Computed values

We ran r2SCAN on CoH3Ti (space group Cmcm) and found that its mean atomic volume is 7 A^3/atom.

We ran r2SCAN+rVV10 on BiGaO5Zr (space group P21/c) and found that its mean atomic volume is 13 A^3/atom.

When In5Ge3 (space group P-3m1) is calculated with r2SCAN, the mean atomic volume is 26 A^3/atom.

When AlOs3Tc4 (space group C2/m) is calculated with r2SCAN, the mean atomic volume is 14 A^3/atom.

When Ba3RhSe5 (space group C2/m) is calculated with r2SCAN, the mean atomic volume is 31 A^3/atom.

We ran r2SCAN+rVV10 on HfRu2Se6 (space group Pbca) and found that its mean atomic volume is 19 A^3/atom.

We ran r2SCAN+rVV10 on Ag3Sb2Sc (space group Amm2) and found that its mean atomic volume is 22 A^3/atom.

When In2TeS5 (space group P-1) is calculated with r2SCAN+rVV10, the mean atomic volume is 24 A^3/atom.

We ran r2SCAN+U on NiCrO3 (space group P-1) and found that its mean atomic volume is 10 A^3/atom.

We ran r2SCAN+U+rVV10 on F4FeNbO2 (space group Pc) and found that its mean atomic volume is 13 A^3/atom.

We ran r2SCAN+rVV10 on Fe2O3SeSi (space group P21/c) and found that its mean atomic volume is 15 A^3/atom.

We ran r2SCAN on Sb4Sr5 (space group Cmce) (spin-unpolarized) and found that its mean atomic volume is 36 A^3/atom.